Calculated properties

compound & symmetry & case & method & remark & cleavage energy [J/m2] \\
\hline
WCTe & Cmc21 & sheet, 1 layer & PBE+D3(BJ) & doubtful & 0.20 \\
Br2 Cr2 I1 Sb1 & Pmm2, no. 25 & two-dimensional (2D) nanosheet, 2 layers & rev-vdW-DF2 & doubtful & 0.33 \\
germanium(II) telluride (GeTe) & Ibam, no. 72 & two-dimensional (2D) nanosheet, 2 layers & rev-vdW-DF2 & - & 0.17 \\
3R-indium(II) selenide & - & two-dimensional (2D) nanosheet, 2 layers & LDA & - & 0.17 \\
Ga4TeSe3 & Cm & sheet, 1 layer & r2SCAN+D3(BJ) & - & 0.25 \\
Ag1 P2 S6 Sc1 & P-31c, no. 163 & two-dimensional (2D) nanosheet, 2 layers & PBE+D3(BJ) & - & 0.34 \\
Janus PtSSe & - & two-dimensional (2D) nanosheet, 2 layers & PBE+D3(BJ) & - & 0.72 \\
Cl6 Sc1 Y1 & R3, no. 146 & two-dimensional (2D) nanosheet, 2 layers & PBE+D3(BJ) & - & 0.17 \\